Computed values

adsorbed CHF₃ on a dried amorphous SiO₂ surface having strained, exposed Si atoms and 1.4 free OH groups per nm² (molecularly adsorbed at 0.69 per nm²) was studied in RPBE-D3//r2SCAN+rVV10 (remark: the same calculation in r2SCAN+rVV10 missed its lab check; one small patch, and a learned potential made the glass; the surface is metastable, as it has a lower form), where its adsorption energy, negative when adsorption is favourable equals -0.33 eV.
Within PBEsol ΔSCF on r2SCAN+rVV10 geometries, a surface Ru atom (bonded to H and 9 Ru, and to C of the adsorbate; level with the adsorbate-free surface's top heavy atom) beside intact adsorbed butanal on bare Ru(0001) slab (adsorbed at a surface density of 0.99 × 10¹⁴ per cm²) (remark: its lab check passed, but had no case like this) is found to have a Ru 3d5/2 core-level binding energy (CLBE, Fermi-level reference, aligned to one measured peak) of 279.79 eV and a Ru 3d5/2 chemical shift referenced to the substrate's own Ru 3d5/2 line of -0.20 eV.
Within LAK on r2SCAN geometries, an O atom (bonded to 2 In and 2 Zn at 1.95 to 2.50 Å) in a-InGaZnO₄ (cooling rate 270 K/ps) (quenched sample no. 8, free of defects) (remark: such values missed their lab check; a learned potential made the glass) is found to have a ¹⁷O C_Q of 2.02 MHz.
Within HSE06 ΔSCF on r2SCAN+rVV10 geometries, a surface O atom (bonded to O and 3 Hf; 2.2 Å below the adsorbate-free surface's top heavy atom; one of 2 alike) beside reacted ClF3 (split into ClF2 (on Hf) and F (on Hf)) on surface-hydroxylated m-HfO₂(1̄11) (2.3 OH_t and 2.3 OH_br per nm²) (adsorbed at a surface density of 0.76 × 10¹⁴ per cm²) (remark: its lab check passed, but had no case like this; other products may be lower; less sure, as electrons probably drifted into a level that the hole pulls down) is found to have an O 1s binding energy (referenced to the vacuum level of the adsorbate-free surface, calibrated to one measured line) of 537.73 eV and an O 1s chemical shift referenced to the substrate's own O 1s line of 2.53 eV.
SiMe2Cl2 adsorbed on Si(100)-(2×1), with one OH and one H on each dimer, and every OH on the same side of the row (molecularly adsorbed at 0.85 per nm²) was studied in r2SCAN+rVV10, where its net Bader charge of the adsorbate equals 0.02 e and its E_vac(after adsorption) − E_vac(before adsorption) equals 0.21 eV.
The reaction Ru(EtCp)(NC4H4) → C11H12NRu* + H* (by C-H scission; Ru(EtCp)(NC4H4) = (ethylcyclopentadienyl)(pyrrolyl)ruthenium) on Mo(110) (clean surface) (1.12 nm² surface unit cell) was studied in RPBE//r2SCAN+rVV10 (remark: not checked against measurements), where its ΔE, separated reactants → adsorbed products, annealed surface equals -2.21 eV.